| Compound | Case | Theory | Remark | Result |
|---|---|---|---|---|
| β-Si$_{3}$N$_{4}$ | S replacing N, charge -2, spin 1/2, on the N site with 3 Si at a mean 1.74 Å, about C1 symmetry, nucleus: Si with 3 N at 1.77 to 1.85 Å and 1 Si at 2.44 Å, 3.03 Å from the atom with the most spin | DFT-HSE06 | this charge is never the stable one; the isotropic part lacks core polarization | eigenvalue of A(²⁹Si) closest to zero -6.92 MHz; intermediate-magnitude principal value of the ²⁹Si hyperfine tensor -16.0 MHz; ²⁹Si HF tensor principal value A$_{ii}$ (largest in magnitude) -44.2 MHz |
| reaction Ir(cod)(Cp)* + O* → Ir(cod)* + cyclo[CH(O)CHCHCHCH]* on Ir(211) | cod: 1,5-cyclooctadiene | RPBE//rev-vdW-DF2 | the path may rise further; a much lower path may exist; only an estimate, as no saddle converged | energy barrier measured from the isolated adsorbed reactants 1.00 eV |
| alpha-Fe | Ti at a substitutional site | RPBE | this method missed its lab check | ΔE$_{f}$ at a hydrostatic volume change ΔV/V$_{0}$ = -1.5% 72 meV; ΔE$_{f}$ at a hydrostatic volume change ΔV/V$_{0}$ = +1.5% -70 meV; strain-induced change in formation energy, (110) biaxial strain of -2% 121 meV; strain-induced change in formation energy, (110) biaxial strain of +2% -90 meV; ΔE$_{f}$ at -1% strain under uniaxial stress along [100] 15 meV; ΔE$_{f}$ at +1% strain under uniaxial stress along [100] -14 meV |
| H–La pair (neutral atoms, isolated) | ΔE = E$_{pair}$ − ΣE_atom, lowest electronic state identified | scalar-relativistic LDA | not checked against measurements | interaction energy at a separation of 1.2 Å 3.404 eV; interaction energy at a separation of 1.3 Å 1.122 eV; interaction energy at a separation of 1.4 Å -0.438 eV; interaction energy at a separation of 1.5 Å -1.504 eV; interaction energy at a separation of 1.6 Å -2.222 eV |